First-principles data

Crystal & Symmetry & Method & Remark & Formation energy per atom [eV atom⁻¹] \\
\hline
rhombohedral BiTl2FeO6 & R3 & r2SCAN+rVV10 & not the ground state & -1.10 \\
tetragonal MnNi6Zn & P4/mmm & r²SCAN & - & -0.16 \\
monoclinic ordered YLiSe0.75S0.25Te & Pm & HSE & - & -1.68 \\
monoclinic Co2Hf3Ge4 & C2/m & LDA & doubtful: it includes the strain energy of another functional's geometry & -0.64 \\
tetragonal OsPt6Ni & P4/mmm & LDA & - & 0.03 \\
InGa4AlSb6 & Pmm2 & r2SCAN+D3(BJ) & doubtful: it includes the strain energy of another functional's geometry & -0.20 \\
tetragonal NbRu5NiAl5 & I-4m2 & r2SCAN+rVV10 & - & -0.73 \\
RuCo2NiRh2Al6 & Pmm2 & PET-OMat-S (machine-learned potential) & - & -0.78 \\
cubic AgTlVF6 & F-43m & GGA-PBEsol & - & -2.19 \\
rhombohedral Ta3In2Se6 & R32 & HSE & - & -0.82 \\
trigonal Y3PSb2 & P-3m1 & PET-OMAD-S (machine-learned potential) & - & -1.35 \\
tetragonal TlAlPAs & I41md & MS-PBEl & - & 0.04 \\
monoclinic Sb3GaPAs3 & Cm & BEEF-vdW & doubtful: it includes the strain energy of another functional's geometry & 0.09 \\
rhombohedral AsSnPS6 & R3 & r²SCAN & - & -0.07 \\
hexagonal Zr2FeSi3 & P63/mmc & r²SCAN & - & -0.59 \\
cubic Cd3SbCl3 & Pm-3m & GGA-PBEsol & - & -0.62 \\